r²SCAN predicts that Ag<sub>2</sub>ZnCd (I-4m2) has a density of states within about 0.2 eV of the Fermi level of 0.234 states/eV per atom, a mean Fermi velocity of 13.14 10⁵ m/s, a Drude plasma energy (mean over directions) of 8.426 eV, a Drude plasma energy (in the basal plane) of 8.985 eV, a Drude plasma energy (along c) of 7.178 eV and a resistivity times mean free path, ρλ (mean over directions) of 10.09 10⁻¹⁶ Ω m².
PET-OMat-S (machine-learned potential) gives zincblende aluminum nitride (+3% biaxial strain in the (001) plane, other dimensions held) an energy relative to the unstrained cell of 24.31 meV/atom and a mean in-plane stress, positive in tension of 11.44 GPa.
HSE06 gives Na<sub>2</sub>LiNbS<sub>4</sub> (P-42m) a computed band gap of 3.8 eV.
evGW0@PBEsol gives AlNbO4 (F-43m) (on the lattice of AlVO4) a computed band gap of 7.7 eV.
HSE06 predicts that Sc<sub>2</sub>HfC<sub>2</sub> (Immm) has a density of states within about 0.4 eV of the Fermi level of 0.209 states/eV per atom.
r²SCAN gives Cd<sub>4</sub>MgSe<sub>2</sub>Te<sub>3</sub> (Imm2) a volume of 32 Å³/atom.
optB88-vdW predicts that titanium disulfide (P6<sub>3</sub>mc) has a density of states within about 0.2 eV of the Fermi level of 0.174 states/eV per atom.
mTASK gives Zn<sub>4</sub>SSe<sub>2</sub>Te (R3m) a density of states within about 0.2 eV of the Fermi level of 0.126 states/eV per atom.
LDA predicts that GeSi<sub>3</sub> (P-3m1) has a volume of 20 Å³/atom.
r²SCAN predicts that ScAl2N3 (I-4m2) (at 5 GPa) has a volume of 11 Å³/atom.
HSE06 predicts that lithium thioindate (P-3m1) has a density of 4.112 g/cm³, a mean distance to the nearest neighbour of 2.642 Å, a lattice constant a of 3.722 Å, a lattice constant c of 6.257 Å and a mean distance from the In site to its 6 nearest neighbours of 2.625 Å. Experimentally, LiInS2 (orthorhombic, Pna21) has a density of 3.54 g/cm³.
vdW-DF3-opt2 predicts that MgCd<sub>2</sub>Zn<sub>2</sub>Se<sub>5</sub> (I-4m2) has a hole mass (harmonic mean over directions) of 0.233 m_e.
r2SCAN+rVV10 gives CaSc<sub>2</sub>TiO<sub>6</sub> (R-3) (remark: doubtful) a hole mass (harmonic mean over directions) of 1.182 m_e.
r²SCAN predicts that TiGeO4 (Cmmm) has a volume of 10 Å³/atom.
r²SCAN gives Hf<sub>2</sub>V<sub>2</sub>C<sub>3</sub>N (Pmmm) (on the lattice of Hf2Ta2C3N) a mean distance to the nearest neighbour of 2.209 Å and a mean distance from the V site to its 6 nearest neighbours of 2.270 Å.
PBEsol predicts that InZr<sub>2</sub>Ti (P4/mmm) has a bulk modulus of 103 GPa.